Rb$_{4}$OCl$_{2}$ in I4/mmm was studied in LDA, where its formation energy equals -1.84 eV/atom.

Within HSE06, LiCdAlTe$_{3}$ in Cm is found to have a formation energy of -0.76 eV/atom.

sulfur(IV) oxide (SO$_{2}$) in Ima2 was studied in LDA (remark: doubtful: it includes the strain energy of another functional's geometry), where its formation energy equals -1.25 eV/atom.

Rh$_{5}$PtAu$_{2}$Zn$_{4}$ in I4/mmm was studied in r2SCAN, where its formation energy equals -0.23 eV/atom.

MgCu$_{2}$SnTe$_{3}$Se in Cm was studied in WC (remark: doubtful: it includes the strain energy of another functional's geometry), where its formation energy equals -0.30 eV/atom.

Within PBEsol, Zr$_{2}$Ti$_{2}$Pd$_{3}$PtSi$_{4}$ in Fmm2 is found to have a formation energy of -0.81 eV/atom.

Within HSE06, HfTiCSb in P-6m2 is found to have a formation energy of -0.80 eV/atom.

Within PBEsol, PbBiF5 in C2/c is found to have a formation energy of -2.32 eV/atom.

Within SevenNet-0 (machine-learned potential), ordered Ba$_{0.25}$Ca$_{0.75}$O in Pm-3m is found to have a formation energy of -2.70 eV/atom.

Zr$_{4}$MgSn in I422 was studied in HSE06 (remark: doubtful: it includes the strain energy of another functional's geometry), where its formation energy equals -0.17 eV/atom.

LiBaAlBi$_{2}$ in I-4m2 was studied in HSE06 (remark: doubtful: it includes the strain energy of another functional's geometry), where its formation energy equals -0.67 eV/atom.

Within MACE-MPA-0 (machine-learned potential), Ni4ZnSb in C2/m is found to have a formation energy of -0.11 eV/atom.

Within r2SCAN, In2GaNSb2 in P3m1 is found to have a formation energy of 0.10 eV/atom.

Mg$_{2}$CdZn$_{3}$Se$_{6}$ in P3m1 was studied in r2SCAN, where its formation energy equals -0.84 eV/atom.

ZrNbVN3 in Cm was studied in r²SCAN+SOC, where its formation energy equals -1.31 eV/atom.

Y$_{2}$AgHgGa$_{4}$Al$_{2}$ in C222 was studied in PET-OMat-S (machine-learned potential), where its formation energy equals -0.38 eV/atom.

Within HSE06, YZr$_{2}$Ni$_{2}$ in I4/mmm is found to have a formation energy of -0.23 eV/atom.

Within PBEsol, ZrSiC$_{2}$ in P6$_{3}$mc is found to have a formation energy of 0.00 eV/atom.

ScAl2B6 in P6/mmm was studied in r2SCAN, where its formation energy equals -0.35 eV/atom.

AuGaTe$_{2}$ in P1 was studied in rev-vdW-DF2, where its formation energy equals -0.10 eV/atom.

PSeCl in P2$_{1}$/m was studied in optB88-vdW, where its formation energy equals -0.30 eV/atom.

Ca$_{2}$Zr$_{2}$PbGeO$_{10}$ in P1 was studied in SevenNet-l3i5 (machine-learned potential), where its formation energy equals -2.49 eV/atom.

Within r2SCAN, Y$_{2}$FeZnC in P4/mmm is found to have a formation energy of -0.33 eV/atom.

Within r²SCAN-L, InGaB$_{2}$P$_{3}$Sb in Cm (remark: doubtful: it includes the strain energy of another functional's geometry) is found to have a formation energy of -0.03 eV/atom.